CdSnS3 (R3m), sheet, 3 layers by PBE+D3 => density of states within about 0.2 eV of the Fermi level 0.262 states/eV per atom
Mn2P2As3Cl3 (P31m), sheet, 1 layer by rev-vdW-DF2 => density of states within about 0.2 eV of the Fermi level 0.281 states/eV per atom, spin polarisation near the Fermi level 99.97 %, largest spin moment on one atom 3.771 μB